Computed values

When C18H16CdN14O2 (P-1) is calculated with r2SCAN+rVV10, the enthalpy of formation is -0.05 eV atom⁻¹. We ran r2SCAN+rVV10 on Cs2In3Br8 (C2/m) and found that its enthalpy of formation is -1.25 eV atom⁻¹. We ran DFT-r2SCAN on Ca3Cu4Sb4 (P-3m1) and found that its average net Bader charge per Ca atom is 1.42 e, its average net Bader charge per Cu atom is -0.18 e and its average net Bader charge per Sb atom is -0.89 e. When Sc2Zr2Ag (I4/mmm) is calculated with DFT-r2SCAN, the 11 component of the elastic stiffness tensor in Voigt notation is 134 GPa, the 12 component of the elastic stiffness tensor in Voigt notation is 39.2 GPa, the 13 component of the elastic stiffness tensor in Voigt notation is 67.8 GPa, the 33 component of the elastic stiffness tensor in Voigt notation is 108 GPa, the 44 component of the elastic stiffness tensor in Voigt notation is 47.5 GPa and the 66 component of the elastic stiffness tensor in Voigt notation is 11.6 GPa. We ran r2SCAN+rVV10 on Ag3InCl7 (Cm) and found that its Ag 4d partial density of states at the Fermi level per eV per Ag atom is 0.59, its In 5s partial density of states at the Fermi level per eV per In atom is 0.005, its In 5p partial density of states at the Fermi level per eV per In atom is 0.011 and its Cl 3p partial density of states at the Fermi level per eV per Cl atom is 0.33. When PdPt6B3 (P1) is calculated with DFT-r2SCAN, the avg. Bader vol. (Pd) is 15.6 Å^3, the avg. Bader vol. (Pt) is 17.2 Å^3 and the avg. Bader vol. (B) is 5.8 Å^3. When Ba2SrCu2HgO6 (P4/mmm) is calculated with r2SCAN+U, the Cu–O nearest-neighbor distance is 1.96 Å, the Hg–O nearest-neighbor distance is 1.97 Å, the Sr–O nearest-neighbor distance is 2.60 Å and the Ba–O nearest-neighbor distance is 2.71 Å. When CaCu10In (Pmmm) is calculated with DFT-r2SCAN, the average net Bader charge per Ca atom is 1.40 e, the average net Bader charge per Cu atom is -0.19 e and the average net Bader charge per In atom is 0.53 e.